First-principles data

We ran r2SCAN on Ti6NiP2 (P-62m) and found that its lightness (L*) is 78, its CIELAB a* is 2, its colour coordinate b* is 5 and its C* (CIELAB color) is 5.
We ran r2SCAN on CaIrZnSn (C2/m, #12) and found that its lightness (L*) is 76, its CIELAB a* is 5, its colour coordinate b* is 3 and its C* (CIELAB color) is 6.
When RuRh2 (I4/mmm) is calculated with r2SCAN, the lightness (L*) is 92, the CIELAB a* is -1, the colour coordinate b* is 2 and the C* (CIELAB color) is 3.
We ran r2SCAN on Sc₃HfRh₄ (R-3m, #166) and found that its lightness (L*) is 70, its CIELAB a* is 9, its colour coordinate b* is 11 and its C* (CIELAB color) is 15.
When CuSb (Cmcm, #63) is calculated with r2SCAN, the lightness (L*) is 83, the CIELAB a* is -2, the colour coordinate b* is 9 and the C* (CIELAB color) is 9.
When Ho₄FeGa₁₂ (Im-3m, #229) is calculated with r2SCAN, the lightness (L*) is 83, the CIELAB a* is 0.00, the colour coordinate b* is -1 and the C* (CIELAB color) is 1.
We ran r2SCAN+rVV10 on La₃Bi₂Te (Immm, #71) and found that its lightness (L*) is 66, its CIELAB a* is 0.00, its colour coordinate b* is -1 and its C* (CIELAB color) is 1.
We ran r2SCAN on ReCoB (Pnma) and found that its lightness (L*) is 83, its CIELAB a* is 0.00, its colour coordinate b* is 7 and its C* (CIELAB color) is 7.
When CaLa₃S₄ (Pm-3m, #221) is calculated with r2SCAN+rVV10, the lightness (L*) is 50, the CIELAB a* is 21, the colour coordinate b* is 15 and the C* (CIELAB color) is 25.
When Y₅Pt₂Sb (I4/mcm, #140) is calculated with r2SCAN, the lightness (L*) is 72, the CIELAB a* is 7, the colour coordinate b* is 10 and the C* (CIELAB color) is 12.
We ran r2SCAN on Ag₅Al (Pmmn, #59) and found that its lightness (L*) is 90, its CIELAB a* is 4, its colour coordinate b* is 11 and its C* (CIELAB color) is 12.
We ran r2SCAN on Zn2Ga (Fd-3m) and found that its lightness (L*) is 96, its CIELAB a* is 0.00, its colour coordinate b* is 1 and its C* (CIELAB color) is 1.
When MnAuSn (F-43m, #216) is calculated with r2SCAN, the lightness (L*) is 69, the CIELAB a* is -1, the colour coordinate b* is -6 and the C* (CIELAB color) is 7.
When Nb3Rh4Pd (Pmma) is calculated with r2SCAN, the lightness (L*) is 82, the CIELAB a* is 1, the colour coordinate b* is 0.00 and the C* (CIELAB color) is 1.
When TiPd₂Pt (Cmcm, #63) is calculated with r2SCAN, the lightness (L*) is 83, the CIELAB a* is 1, the colour coordinate b* is 0.00 and the C* (CIELAB color) is 1.
We ran r2SCAN on Rh₂Cu₃Zn₃ (Pmmm, #47) and found that its lightness (L*) is 79, its CIELAB a* is 1, its colour coordinate b* is 2 and its C* (CIELAB color) is 2.
When TaNb2Rh5 (Pbam) is calculated with r2SCAN, the lightness (L*) is 80, the CIELAB a* is 1, the colour coordinate b* is -1 and the C* (CIELAB color) is 1.
We ran r2SCAN on Eu₂O₂(SO₄) (C2/c, #15) and found that its lightness (L*) is 37, its CIELAB a* is -1, its colour coordinate b* is 5 and its C* (CIELAB color) is 5.
We ran r2SCAN+rVV10 on Ba2Sr4Sb3O2 (I4/mmm) and found that its lightness (L*) is 52, its CIELAB a* is 0.00, its colour coordinate b* is -14 and its C* (CIELAB color) is 14.
We ran r2SCAN+rVV10 on TlBa3I2 (Immm) and found that its lightness (L*) is 60, its CIELAB a* is 1, its colour coordinate b* is 13 and its C* (CIELAB color) is 13.
When Ti₃Ta₂Nb₂ (C2/m, #12) is calculated with r2SCAN, the lightness (L*) is 74, the CIELAB a* is 5, the colour coordinate b* is -1 and the C* (CIELAB color) is 5.
When Cr₂CoRh (Pmmm, #47) is calculated with r2SCAN, the lightness (L*) is 80, the CIELAB a* is -3, the colour coordinate b* is -4 and the C* (CIELAB color) is 4.
When PdCu2Zn8 (Imm2) is calculated with r2SCAN, the lightness (L*) is 84, the CIELAB a* is 0.00, the colour coordinate b* is 1 and the C* (CIELAB color) is 1.
When Ba₂SrRuO₆ (Fm-3m, #225) is calculated with r2SCAN, the lightness (L*) is 54, the CIELAB a* is 5, the colour coordinate b* is -10 and the C* (CIELAB color) is 12.